Q: What does hybrid DFT (HSE06) give for tetragonal Au2CdSiTe4 (I-42m, no. 121)?
A: The energy of formation is -0.2 eV per atom.

Task: estimate the DFT (LDA) result for tetragonal Au2MnGeSe4 (I-42m, no. 121) (remark: doubtful: it includes the strain energy of another functional's geometry).
Answer: energy of formation 0.0 eV per atom

Task: estimate the MS-B86bl result for tetragonal RbAgCl2 (P4/nmm, no. 129).
Answer: energy of formation -1.1 eV per atom

Q: What does SCAN+rVV10 give for orthorhombic AuCu3 (Pmmm, no. 47) (remark: doubtful: it includes the strain energy of another functional's geometry)?
A: The energy of formation is -0.1 eV per atom.
As measured, AuCu3 (phase not stated) has a formation enthalpy of -6.84 kcal/mol (298.15 K).